r2SCAN predicts that Rh2VGa in Pmmn has an E_form of -0.57 eV atom⁻¹.
r2SCAN predicts that Pd3Ag2 in R-3m has an E_form of -0.02 eV atom⁻¹.
r2SCAN predicts that Ba3PdAu in Amm2 has an E_form of -0.52 eV atom⁻¹.
r2SCAN predicts that Y6ZnGe2S14 in P3 has an E_form of -1.75 eV atom⁻¹.
r2SCAN gives Sc6Ir5In in Immm an E_form of -0.98 eV atom⁻¹.
r2SCAN gives MgZrIn2 in Cmmm an E_form of -0.30 eV atom⁻¹.
r2SCAN predicts that CrAu3 in P63/mmc has an E_form of -0.08 eV atom⁻¹.
r2SCAN+rVV10 gives TlBr5 in Cm an E_form of -0.30 eV atom⁻¹.
r2SCAN+rVV10 gives RbNaAl2Cl8 in R-3 an E_form of -2.05 eV atom⁻¹.
r2SCAN gives Zr2TiNi3PdAs4 in Pm an E_form of -0.82 eV atom⁻¹.
r2SCAN+rVV10 gives Na3Ca2EuBiSb2 in Amm2 an E_form of -0.92 eV atom⁻¹.
r2SCAN gives TaCrCo in Imma an E_form of -0.02 eV atom⁻¹.
r2SCAN+rVV10 predicts that RbCH4 in Pnma has an E_form of -0.19 eV atom⁻¹.
r2SCAN predicts that Ca2CuZn7 in P-4m2 has an E_form of -0.22 eV atom⁻¹.
r2SCAN gives IrPd3Ge4 in Pm an E_form of -0.42 eV atom⁻¹.
r2SCAN gives Sc5MgRu6 in Immm an E_form of -0.43 eV atom⁻¹.